DFT results

LAK on r2SCAN geometries gives an O atom (bonded to 1 Ga and 2 Zn; 3.78 Å from the defect) at an O vacancy holding two H (charge +2; as one H on metal and a hydroxyl; the missing O was bonded to 3 In; nearest metals In at 2.0 Å, In at 2.1 Å, In at 2.3 Å, Zn at 3.1 Å and In at 3.2 Å) in InGaZnO4 (amorphous) (remark: such values missed their lab check; a learned potential made the glass) a ¹⁷O NMR quadrupolar coupling parameter C_Q of 4.33 MHz.